First-principles data

[r2SCAN] Au2 Pt1 Y1(102) surface (space group Pmmn): work function φ = 4.2 eV